Within RPA@PBEsol, FeCo2Rh in I4/mmm (remark: doubtful: it includes the strain energy of another functional's geometry) is found to have a ΔHf of 0.0 eV per atom.